Relaxed structures from a DFT study of Al on Si's site next to Si on C's site in SiC (P63mc)

They can include metastable forms and reference structures, such as a clean host or a free molecule. Learned potentials proposed many of the starting structures, and made any amorphous part.

A periodic cell (AlC199Si200, charge -1), relaxed in HSE06:
400
Lattice="15.3638 0 0 -7.6819 13.3055 0 0 0 20.1123" pbc="T T T"
Si -0.001 0.001 -0.001
Si 3.072 0 -0.001
Si 6.146 0.001 -0.001
Si 9.22 0.001 0
Si 12.289 0.001 0
Si 1.535 2.662 -0.001
Si 4.61 2.662 -0.001
Si 7.684 2.663 0.003
Si 10.754 2.662 0
Si 13.824 2.663 0.003
Si -3.074 5.322 0
Si -0.002 5.324 0
Si 6.147 5.324 0
Si 9.219 5.322 0
Si -1.537 7.982 0
Si 1.536 7.984 -0.002
Si 4.609 7.984 -0.002
Si 7.682 7.982 0
Si 10.754 7.981 0.003
Si -6.146 10.644 -0.001
Si -3.073 10.644 -0.001
Si 3.072 10.645 -0.002
C -0.001 0 1.883
C 3.072 0 1.881
C 6.146 0 1.883
C 9.22 0.001 1.884
C 12.289 0.001 1.884
C -1.539 2.663 1.886
C 1.536 2.662 1.883
C 4.609 2.662 1.883
C 7.684 2.663 1.886
C 10.754 2.662 1.886
C -3.073 5.323 1.886
C -0.002 5.324 1.884
C 3.072 5.325 1.88
C 6.146 5.324 1.884
C 9.218 5.323 1.886
C -4.609 7.981 1.886
C -1.536 7.982 1.884
C 1.536 7.984 1.883
C 4.609 7.984 1.883
C 7.681 7.982 1.884
C -6.146 10.644 1.883
C -3.072 10.644 1.883
C 0.002 10.644 1.88
C 3.072 10.645 1.883
C 6.143 10.644 1.88
Si -0.002 1.775 2.511
Si 3.072 1.773 2.511
Si 6.146 1.775 2.511
Si 9.219 1.774 2.515
Si 12.29 1.774 2.515
Si -1.537 4.436 2.515
Si 1.536 4.439 2.509
Si 4.609 4.439 2.509
Si 7.682 4.436 2.515
Si 10.754 4.436 2.515
Si -3.073 7.096 2.515
Si 0 7.097 2.514
Si 3.072 7.098 2.513
Si 6.145 7.097 2.514
Si 9.218 7.096 2.515
Si -4.609 9.756 2.511
Si -1.534 9.756 2.509
Si 1.537 9.757 2.513
Si 4.608 9.757 2.513
Si 7.679 9.756 2.509
Si -6.145 12.419 2.511
Si -3.074 12.419 2.511
Si 0.002 12.417 2.509
Si 3.072 12.418 2.514
Si 6.143 12.417 2.509
C -0.002 1.775 4.398
C 3.072 1.774 4.399
C 6.147 1.775 4.398
C 9.218 1.774 4.405
C 12.29 1.774 4.405
C -1.537 4.436 4.405
C 1.536 4.443 4.394
C 4.609 4.443 4.394
C 7.681 4.436 4.405
C 10.754 4.436 4.405
C -3.072 7.097 4.405
C 0.001 7.097 4.403
C 3.072 7.099 4.403
C 6.144 7.097 4.403
C 9.217 7.097 4.405
C -4.609 9.756 4.398
C -1.531 9.755 4.394
C 1.538 9.757 4.403
C 4.607 9.757 4.403
C 7.675 9.755 4.394
C -6.146 12.419 4.399
C -3.073 12.419 4.399
C 0.006 12.415 4.394
C 3.072 12.417 4.403
C 6.139 12.415 4.394
Si 3.072 0 5.034
Si -1.536 2.661 5.027
Si 1.536 2.67 5.012
Si 4.609 2.67 5.012
Si 7.681 2.661 5.027
Si 10.754 2.661 5.028
Si -3.073 5.323 5.028
Si 0.001 5.324 5.025
Si 3.072 5.325 5.024
Si 6.144 5.324 5.025
Si 9.218 5.323 5.028
Si -4.609 7.985 5.027
Si -1.535 7.984 5.025
Si 1.537 7.984 5.027
Si 4.608 7.984 5.027
Si 7.68 7.984 5.025
Si -3.066 10.641 5.012
Si 0.002 10.644 5.024
Si 3.072 10.644 5.027
Si 6.143 10.644 5.024
Si 9.211 10.641 5.012
Si -1.53 13.301 5.012
Si 1.537 13.304 5.025
Si 4.608 13.304 5.025
Si 7.674 13.301 5.012
C 3.072 0 6.927
C 9.221 -0.001 6.908
C 12.287 -0.001 6.908
C -1.537 2.662 6.911
C 1.534 2.682 6.881
C 4.611 2.682 6.881
C 7.682 2.662 6.911
C 10.754 2.662 6.912
C -3.073 5.323 6.912
C -0.001 5.326 6.908
C 3.072 5.326 6.909
C 6.145 5.326 6.908
C 9.218 5.323 6.912
C -4.609 7.984 6.911
C -1.534 7.982 6.908
C 1.537 7.984 6.912
C 4.608 7.984 6.912
C 7.678 7.982 6.908
C -3.057 10.633 6.881
C 0.003 10.643 6.909
C 3.072 10.644 6.912
C 6.142 10.643 6.909
C 9.201 10.633 6.881
C -1.518 13.298 6.881
C 7.663 13.298 6.881
Si 1.489 0.914 7.505
Si 4.655 0.914 7.505
Si 7.686 0.885 7.541
Si 10.754 0.886 7.54
Si 13.823 0.885 7.541
Si 3.072 3.548 7.533
Si 9.217 3.548 7.542
Si 12.291 3.548 7.542
Si -0.001 3.554 7.541
Si 6.145 3.554 7.541
Si -1.536 6.21 7.54
Si 1.536 6.21 7.541
Si 4.609 6.21 7.541
Si 7.681 6.21 7.54
Si 10.754 6.21 7.542
Si -3.069 8.868 7.541
Si 0 8.871 7.541
Si 3.072 8.871 7.542
Si 6.145 8.871 7.541
Si 9.214 8.868 7.541
Si -4.609 11.478 7.505
Si -1.538 11.532 7.533
Si 1.536 11.532 7.541
Si 4.609 11.532 7.541
Si 7.682 11.532 7.533
C 1.402 0.965 9.337
C 4.743 0.965 9.337
C -4.609 11.377 9.337
C 7.708 0.886 9.432
C 10.754 0.889 9.429
C 13.801 0.886 9.432
C 3.072 3.548 9.428
C 9.22 3.55 9.433
C 12.289 3.55 9.433
C -0.012 3.572 9.432
C 6.157 3.572 9.432
C -1.538 6.209 9.429
C 1.536 6.212 9.433
C 4.609 6.212 9.433
C 7.683 6.209 9.429
C 10.754 6.207 9.433
C -3.058 8.849 9.432
C 9.203 8.849 9.432
C 0.002 8.87 9.433
C 3.072 8.871 9.434
C 6.143 8.87 9.433
C -1.537 11.532 9.428
C 1.538 11.531 9.433
C 4.607 11.531 9.433
C 7.682 11.532 9.428
Al 3.072 0 9.641
Si 6.155 0.012 10.042
Si 15.354 0.012 10.042
Si 1.521 2.664 10.042
Si 4.624 2.664 10.042
Si -3.078 10.631 10.042
Si 9.223 10.631 10.042
Si 9.228 0.002 10.053
Si 12.281 0.002 10.053
Si -1.537 2.662 10.051
Si 7.682 2.662 10.051
Si 10.754 2.662 10.052
Si -3.073 5.323 10.052
Si -0.006 5.33 10.053
Si 3.072 5.319 10.054
Si 6.151 5.33 10.053
Si 9.218 5.323 10.052
Si -4.609 7.984 10.051
Si -1.533 7.975 10.053
Si 1.536 7.984 10.055
Si 4.608 7.984 10.055
Si 7.678 7.975 10.053
Si -0.003 10.647 10.054
Si 3.072 10.644 10.055
Si 6.148 10.647 10.054
Si 3.072 0 11.868
C 6.224 0.002 11.942
C 9.242 0.001 11.941
C 12.266 0.001 11.941
C 15.285 0.002 11.942
C 1.495 2.729 11.942
C 4.65 2.729 11.942
C 7.686 2.664 11.942
C 10.754 2.664 11.94
C 13.823 2.664 11.942
C -0.013 5.343 11.941
C 3.072 5.332 11.944
C 6.158 5.343 11.941
C 9.22 5.322 11.94
C 12.289 5.322 11.94
C -1.525 7.962 11.941
C 1.537 7.984 11.943
C 4.608 7.984 11.943
C 7.67 7.962 11.941
C 10.754 7.979 11.942
C -3.035 10.576 11.942
C 0.008 10.64 11.944
C 3.072 10.644 11.943
C 6.137 10.64 11.944
C 9.18 10.576 11.942
Si -0.002 1.776 12.576
Si 6.147 1.776 12.576
Si 9.221 1.775 12.567
Si 12.288 1.775 12.567
Si 3.072 1.995 12.647
Si -1.539 4.438 12.567
Si 7.683 4.438 12.567
Si 10.754 4.436 12.567
Si 1.512 4.47 12.568
Si 4.632 4.47 12.568
Si -3.072 7.094 12.567
Si 0 7.097 12.572
Si 3.072 7.101 12.569
Si 6.145 7.097 12.572
Si 9.217 7.094 12.567
Si -1.518 9.72 12.568
Si 7.663 9.72 12.568
Si -4.609 9.756 12.576
Si 1.54 9.756 12.569
Si 4.605 9.756 12.569
Si -6.337 12.309 12.647
Si -2.882 12.309 12.647
Si 0.042 12.422 12.568
Si 3.072 12.418 12.572
Si 6.103 12.422 12.568
C 0.003 1.773 14.474
C 3.072 1.826 14.526
C 6.142 1.773 14.474
C 9.219 1.774 14.463
C 12.29 1.774 14.463
C -1.537 4.436 14.463
C 1.531 4.447 14.467
C 4.614 4.447 14.467
C 7.682 4.436 14.463
C 10.754 4.436 14.462
C -3.073 7.096 14.463
C 0.001 7.097 14.466
C 3.072 7.099 14.464
C 6.144 7.097 14.466
C 9.218 7.096 14.463
C -1.53 9.748 14.467
C 7.674 9.748 14.467
C -4.609 9.761 14.474
C 1.538 9.756 14.464
C 4.607 9.756 14.464
C -6.19 12.393 14.526
C -3.029 12.393 14.526
C 0.012 12.418 14.467
C 3.072 12.418 14.466
C 6.133 12.418 14.467
Si 3.072 0 15.05
Si 6.164 -0.001 15.11
Si 9.222 0.001 15.087
Si 12.287 0.001 15.087
Si 15.345 -0.001 15.11
Si -1.536 2.661 15.084
Si 1.528 2.679 15.11
Si 4.617 2.679 15.11
Si 7.681 2.661 15.084
Si 10.754 2.662 15.082
Si -3.073 5.322 15.082
Si -0.003 5.326 15.087
Si 3.072 5.326 15.084
Si 6.148 5.326 15.087
Si 9.218 5.322 15.082
Si -4.609 7.984 15.084
Si -1.535 7.98 15.087
Si 1.537 7.984 15.084
Si 4.608 7.984 15.084
Si 7.68 7.98 15.087
Si -3.062 10.629 15.11
Si 0.003 10.643 15.084
Si 3.072 10.644 15.084
Si 6.142 10.643 15.084
Si 9.207 10.629 15.11
C 3.072 0 16.959
C 6.155 0.004 16.99
C 9.22 0.002 16.974
C 12.289 0.002 16.974
C 15.354 0.004 16.99
C 1.528 2.668 16.99
C 4.617 2.668 16.99
C 7.684 2.663 16.974
C 10.754 2.662 16.97
C 13.824 2.663 16.974
C -3.074 5.322 16.97
C -0.003 5.323 16.974
C 3.072 5.324 16.972
C 6.148 5.323 16.974
C 9.219 5.322 16.97
C -1.537 7.981 16.974
C 1.536 7.984 16.971
C 4.609 7.984 16.971
C 7.682 7.981 16.974
C 10.754 7.981 16.974
C -3.072 10.634 16.99
C 0.001 10.644 16.972
C 3.072 10.645 16.971
C 6.144 10.644 16.972
C 9.216 10.634 16.99
Si 1.537 0.887 17.599
Si 4.608 0.887 17.599
Si 7.686 0.891 17.608
Si 10.754 0.889 17.6
Si 13.822 0.891 17.608
Si 9.219 3.549 17.599
Si 12.289 3.549 17.599
Si -0.006 3.551 17.608
Si 3.072 3.55 17.604
Si 6.151 3.551 17.608
Si -1.538 6.209 17.6
Si 1.535 6.21 17.599
Si 4.61 6.21 17.599
Si 7.683 6.209 17.6
Si 10.754 6.208 17.599
Si -3.074 8.865 17.608
Si -0.001 8.87 17.599
Si 3.072 8.871 17.598
Si 6.146 8.87 17.599
Si 9.219 8.865 17.608
Si -4.609 11.533 17.599
Si -1.535 11.531 17.604
Si 1.537 11.533 17.599
Si 4.608 11.533 17.599
Si 7.68 11.531 17.604
C 1.536 0.887 19.491
C 4.608 0.887 19.491
C 7.685 0.89 19.497
C 10.754 0.889 19.491
C 13.824 0.89 19.497
C 9.219 3.549 19.491
C 12.289 3.549 19.491
C -0.004 3.55 19.497
C 3.072 3.55 19.494
C 6.149 3.55 19.497
C -1.538 6.209 19.491
C 1.535 6.21 19.49
C 4.61 6.21 19.49
C 7.683 6.209 19.491
C 10.754 6.208 19.491
C -3.074 8.867 19.497
C -0.001 8.87 19.49
C 3.072 8.871 19.49
C 6.146 8.87 19.49
C 9.219 8.867 19.497
C -4.609 11.532 19.491
C -1.535 11.531 19.494
C 1.537 11.533 19.49
C 4.608 11.533 19.49
C 7.68 11.531 19.494
Si 3.072 5.324 20.11
Si 0.001 10.644 20.11
Si 6.144 10.644 20.11

A periodic cell (AlC199Si200, charge +1), relaxed in DD-r2SCAN (15.1% exact exchange):
400
Lattice="15.3472 0 0 -7.6736 13.291 0 0 0 20.0951" pbc="T T T"
Si 0.001 0 -0.001
Si 3.069 0 -0.002
Si 6.137 0 -0.001
Si 9.208 0 -0.001
Si 12.277 0 -0.001
Si -1.536 2.659 0
Si 1.535 2.658 -0.001
Si 4.602 2.658 -0.001
Si 7.673 2.659 0
Si 10.742 2.659 0
Si -3.07 5.317 0
Si -0.001 5.317 -0.001
Si 3.069 5.318 -0.002
Si 6.138 5.317 -0.001
Si 9.208 5.317 0
Si -4.605 7.975 0
Si -1.535 7.975 -0.001
Si 1.534 7.975 -0.001
Si 4.603 7.975 -0.001
Si 7.673 7.975 -0.001
Si -6.139 10.635 -0.001
Si -3.07 10.635 -0.001
Si 0 10.633 -0.002
Si 3.069 10.633 -0.001
Si 6.137 10.633 -0.002
C 0.002 0 1.887
C 3.069 0 1.888
C 6.136 0 1.887
C 9.208 0.001 1.883
C 12.277 0.001 1.883
C -1.535 2.659 1.883
C 1.536 2.657 1.887
C 4.602 2.657 1.887
C 7.673 2.659 1.883
C 10.742 2.659 1.883
C -3.07 5.317 1.883
C -0.001 5.317 1.883
C 3.069 5.317 1.882
C 6.138 5.317 1.883
C 9.208 5.317 1.883
C -4.605 7.975 1.883
C -1.535 7.975 1.883
C 1.534 7.975 1.883
C 4.603 7.975 1.883
C 7.673 7.975 1.883
C -6.139 10.636 1.887
C -3.071 10.636 1.887
C 0 10.633 1.882
C 3.069 10.633 1.883
C 6.138 10.633 1.882
Si -0.002 1.773 2.509
Si 3.069 1.769 2.516
Si 6.14 1.773 2.509
Si 9.208 1.773 2.51
Si 12.277 1.773 2.51
Si -1.536 4.431 2.51
Si 1.534 4.433 2.507
Si 4.603 4.433 2.507
Si 7.673 4.431 2.51
Si 10.742 4.431 2.511
Si -3.07 7.088 2.51
Si 0 7.089 2.509
Si 3.069 7.09 2.51
Si 6.138 7.089 2.509
Si 9.207 7.088 2.51
Si -4.605 9.745 2.509
Si -1.534 9.746 2.508
Si 1.535 9.747 2.51
Si 4.603 9.747 2.51
Si 7.671 9.746 2.508
Si -6.137 12.407 2.516
Si -3.073 12.407 2.517
Si 0.001 12.404 2.508
Si 3.069 12.405 2.509
Si 6.137 12.404 2.508
C -0.002 1.773 4.401
C 3.069 1.768 4.422
C 6.14 1.773 4.401
C 9.208 1.772 4.4
C 12.277 1.772 4.4
C -1.535 4.431 4.4
C 1.535 4.434 4.398
C 4.603 4.434 4.398
C 7.673 4.431 4.4
C 10.742 4.431 4.401
C -3.069 7.089 4.401
C 0.001 7.09 4.399
C 3.069 7.09 4.401
C 6.137 7.09 4.399
C 9.207 7.089 4.401
C -4.605 9.746 4.401
C -1.532 9.746 4.398
C 1.535 9.747 4.401
C 4.603 9.747 4.401
C 7.67 9.746 4.398
C -6.136 12.408 4.422
C -3.074 12.408 4.422
C 0.002 12.403 4.398
C 3.069 12.404 4.399
C 6.136 12.403 4.398
Si 3.069 0 5.048
Si 6.149 0.001 5.012
Si 9.211 0 5.018
Si 12.274 0 5.018
Si 15.336 0.001 5.012
Si 1.529 2.668 5.012
Si 4.609 2.668 5.012
Si 7.677 2.661 5.02
Si 10.742 2.659 5.02
Si 13.808 2.661 5.02
Si -3.071 5.316 5.02
Si -0.002 5.32 5.018
Si 3.069 5.32 5.019
Si 6.14 5.32 5.018
Si 9.208 5.316 5.02
Si -1.533 7.973 5.018
Si 1.535 7.975 5.021
Si 4.603 7.975 5.021
Si 7.671 7.972 5.018
Si 10.742 7.971 5.02
Si -3.065 10.624 5.012
Si 0.002 10.632 5.02
Si 3.069 10.633 5.021
Si 6.135 10.632 5.02
Si 9.203 10.624 5.012
C 1.526 2.681 6.898
C 4.611 2.68 6.898
C 7.676 2.66 6.905
C 10.742 2.659 6.904
C 13.809 2.66 6.905
C -3.07 5.317 6.904
C -0.001 5.323 6.902
C 3.069 5.32 6.905
C 6.139 5.323 6.902
C 9.208 5.317 6.904
C -1.53 7.971 6.902
C 1.535 7.976 6.905
C 4.603 7.976 6.905
C 7.668 7.971 6.902
C 10.742 7.971 6.905
C -3.055 10.616 6.898
C 0.002 10.632 6.905
C 3.069 10.632 6.905
C 6.136 10.632 6.905
C 9.193 10.616 6.898
C -1.513 13.287 6.898
C 1.54 13.289 6.902
C 4.598 13.289 6.902
C 7.65 13.287 6.898
C 3.069 0.001 7.015
Si 1.445 0.938 7.509
Si 4.692 0.938 7.509
Si 7.696 0.891 7.536
Si 10.742 0.887 7.532
Si 13.789 0.891 7.536
Si 9.212 3.547 7.534
Si 12.273 3.547 7.534
Si -0.016 3.562 7.536
Si 3.069 3.556 7.536
Si 6.153 3.562 7.536
Si -1.536 6.202 7.532
Si 1.533 6.206 7.535
Si 4.605 6.206 7.535
Si 7.674 6.202 7.532
Si 10.742 6.199 7.534
Si -3.062 8.839 7.536
Si 9.2 8.839 7.536
Si 0.002 8.858 7.535
Si 3.069 8.861 7.535
Si 6.136 8.859 7.535
Si -4.605 11.418 7.509
Si -1.525 11.514 7.537
Si 1.538 11.519 7.535
Si 4.6 11.519 7.535
Si 7.663 11.514 7.536
Al 3.068 0.001 9.236
C 7.702 0.889 9.422
C 10.742 0.889 9.42
C 13.783 0.889 9.422
C 1.419 0.953 9.421
C 4.718 0.952 9.422
C 3.069 3.548 9.427
C 9.212 3.547 9.423
C 12.273 3.547 9.423
C -0.017 3.569 9.422
C 6.155 3.568 9.422
C -1.538 6.202 9.42
C 1.533 6.205 9.425
C 4.605 6.205 9.425
C 7.676 6.202 9.42
C 10.743 6.198 9.423
C -3.058 8.835 9.422
C 9.196 8.835 9.422
C 0.001 8.859 9.426
C 3.069 8.861 9.426
C 6.137 8.859 9.426
C -4.605 11.388 9.423
C -1.533 11.518 9.427
C 1.537 11.519 9.426
C 4.601 11.519 9.426
C 7.67 11.518 9.427
Si 6.184 0.001 10.048
Si 9.223 0.001 10.047
Si 12.262 0.001 10.047
Si 15.301 0.001 10.048
Si 1.511 2.698 10.047
Si 4.627 2.698 10.048
Si 7.682 2.664 10.045
Si 10.743 2.66 10.045
Si 13.803 2.664 10.045
Si -0.009 5.33 10.047
Si 3.069 5.326 10.049
Si 6.146 5.33 10.047
Si 9.209 5.316 10.045
Si 12.276 5.316 10.045
Si -1.528 7.962 10.047
Si 1.536 7.976 10.049
Si 4.602 7.976 10.049
Si 7.666 7.962 10.047
Si 10.743 7.965 10.045
Si -3.048 10.594 10.048
Si 0.008 10.629 10.049
Si 3.069 10.631 10.049
Si 6.13 10.629 10.049
Si 9.185 10.594 10.048
Si 3.07 0 11.722
C 6.233 0.003 11.929
C 9.234 0.002 11.93
C 12.251 0.002 11.93
C 15.252 0.003 11.929
C 1.485 2.739 11.929
C 4.653 2.739 11.929
C 7.681 2.663 11.93
C 10.743 2.661 11.93
C 13.804 2.663 11.93
C -0.015 5.338 11.93
C 3.069 5.33 11.934
C 6.153 5.338 11.93
C 9.21 5.315 11.93
C 12.275 5.315 11.93
C -1.524 7.951 11.93
C 1.535 7.975 11.933
C 4.603 7.975 11.933
C 7.662 7.951 11.93
C 10.743 7.966 11.93
C -3.024 10.55 11.929
C 9.162 10.55 11.929
C 0.011 10.627 11.934
C 3.069 10.632 11.933
C 6.127 10.627 11.934
Si -0.016 1.782 12.565
Si 6.154 1.782 12.566
Si 9.215 1.774 12.561
Si 12.27 1.774 12.561
Si 3.069 2.023 12.571
Si -1.54 4.436 12.56
Si 7.678 4.436 12.56
Si 10.743 4.431 12.559
Si 1.508 4.482 12.564
Si 4.63 4.482 12.564
Si -3.068 7.082 12.561
Si 0.001 7.09 12.565
Si 3.069 7.098 12.563
Si 6.137 7.09 12.565
Si 9.206 7.082 12.561
Si -4.605 9.729 12.566
Si -1.504 9.699 12.564
Si 1.542 9.743 12.563
Si 4.596 9.743 12.563
Si 7.642 9.699 12.564
Si -6.356 12.28 12.571
Si -2.853 12.28 12.572
Si 0.057 12.402 12.564
Si 3.069 12.404 12.565
Si 6.081 12.402 12.564
C 3.069 1.793 14.448
C 10.743 4.431 14.45
C -6.158 12.395 14.448
C -3.052 12.395 14.449
C -0.002 1.773 14.452
C 6.14 1.773 14.452
C 9.209 1.772 14.451
C 12.276 1.772 14.451
C -1.535 4.432 14.451
C 1.531 4.442 14.453
C 4.607 4.442 14.453
C 7.673 4.432 14.451
C -3.069 7.088 14.451
C 0.001 7.09 14.454
C 3.069 7.092 14.452
C 6.137 7.09 14.454
C 9.207 7.088 14.451
C -4.605 9.745 14.452
C -1.527 9.739 14.453
C 1.537 9.746 14.452
C 4.601 9.746 14.452
C 7.665 9.739 14.453
C 0.011 12.403 14.453
C 3.069 12.404 14.454
C 6.127 12.403 14.453
Si 3.069 0 15.034
Si 6.155 0.003 15.076
Si 9.213 0.001 15.078
Si 12.272 0.001 15.078
Si 15.33 0.003 15.076
Si 1.523 2.671 15.076
Si 4.614 2.671 15.076
Si 7.678 2.661 15.073
Si 10.743 2.66 15.073
Si 13.807 2.661 15.073
Si -0.004 5.321 15.078
Si 3.069 5.323 15.076
Si 6.142 5.321 15.078
Si 9.209 5.316 15.073
Si 12.276 5.316 15.073
Si -1.533 7.97 15.078
Si 1.535 7.975 15.076
Si 4.603 7.975 15.076
Si 7.671 7.97 15.078
Si 10.743 7.97 15.073
Si -3.064 10.617 15.076
Si 0.005 10.63 15.076
Si 3.069 10.632 15.076
Si 6.133 10.63 15.076
Si 9.202 10.617 15.076
C 3.069 0 16.929
C 6.14 0 16.956
C 9.209 0.001 16.959
C 12.276 0.001 16.959
C 15.345 0 16.956
C -1.536 2.659 16.956
C 1.534 2.66 16.956
C 4.604 2.66 16.956
C 7.673 2.659 16.956
C 10.742 2.659 16.956
C -3.07 5.317 16.956
C -0.002 5.317 16.959
C 3.069 5.318 16.958
C 6.14 5.317 16.959
C 9.208 5.317 16.956
C -4.605 7.974 16.956
C -1.536 7.974 16.959
C 1.534 7.975 16.958
C 4.603 7.975 16.958
C 7.673 7.974 16.959
C -3.069 10.632 16.956
C 0.001 10.633 16.958
C 3.069 10.633 16.958
C 6.137 10.633 16.958
C 9.206 10.632 16.956
Si 1.535 0.886 17.577
Si 4.602 0.886 17.577
Si 7.675 0.888 17.587
Si 10.742 0.888 17.587
Si 13.81 0.888 17.587
Si -0.003 3.546 17.587
Si 3.069 3.547 17.585
Si 6.14 3.546 17.587
Si 9.209 3.545 17.585
Si 12.276 3.545 17.585
Si -1.537 6.202 17.587
Si 1.534 6.204 17.586
Si 4.604 6.204 17.586
Si 7.674 6.202 17.587
Si 10.742 6.202 17.585
Si -3.07 8.859 17.587
Si 0 8.86 17.586
Si 3.069 8.861 17.586
Si 6.138 8.86 17.586
Si 9.208 8.859 17.587
Si -4.605 11.521 17.577
Si -1.533 11.518 17.585
Si 1.535 11.519 17.586
Si 4.603 11.519 17.586
Si 7.671 11.518 17.585
C 1.536 0.885 19.47
C 4.602 0.885 19.47
C 7.672 0.886 19.476
C 10.742 0.887 19.475
C 13.813 0.886 19.476
C 0 3.544 19.476
C 3.069 3.545 19.474
C 6.137 3.544 19.476
C 9.208 3.545 19.474
C 12.277 3.545 19.474
C -1.536 6.203 19.475
C 1.534 6.203 19.475
C 4.604 6.203 19.475
C 7.674 6.203 19.475
C 10.742 6.203 19.474
C -3.07 8.862 19.476
C -0.001 8.861 19.475
C 3.069 8.861 19.475
C 6.138 8.861 19.475
C 9.208 8.862 19.476
C -4.605 11.522 19.47
C -1.535 11.519 19.474
C 1.534 11.519 19.475
C 4.603 11.519 19.475
C 7.673 11.519 19.474
